Calculated properties

C15 Laves phase CeIr2, spin-restricted; r²SCAN; crystal density 15.99 g/cm3; E_coh 6.90 eV atom⁻¹; DOS at EF 1.625 per eV per atom
Y2Mn2O3S2 in I-4m2; r²SCAN; crystal density 4.57 g/cm3; E_hull (compound itself excluded from the hull) 91 meV per atom; E_coh 5.79 eV atom⁻¹
YScO2(O2) in Imma; r²SCAN; crystal density 4.63 g/cm3; E_hull (compound itself excluded from the hull) 134 meV per atom; E_coh 6.35 eV atom⁻¹
HfGeAs2 in P21/m; r2SCAN+rVV10; crystal density 8.91 g/cm3; E_hull (compound itself excluded from the hull) 121 meV per atom; E_coh 4.75 eV atom⁻¹; DOS at EF 0.17 per eV per atom
Sr2Zn2TiN4 in C2/m; r²SCAN; crystal density 5.09 g/cm3; E_hull (compound itself excluded from the hull) 168 meV per atom; E_coh 4.16 eV atom⁻¹
Sn3S5 in Pm; r2SCAN+rVV10; crystal density 4.55 g/cm3; E_hull (compound itself excluded from the hull) 22 meV per atom; E_coh 3.72 eV atom⁻¹; DOS at EF 0.06 per eV per atom
Mo9Ge in I41/a; r²SCAN; crystal density 10.05 g/cm3; E_hull (compound itself excluded from the hull) 72 meV per atom; E_coh 5.45 eV atom⁻¹; DOS at EF 0.59 per eV per atom
MgBeTe2 in Pna21; r²SCAN; crystal density 4.31 g/cm3; E_hull (compound itself excluded from the hull) 37 meV per atom; E_coh 3.24 eV atom⁻¹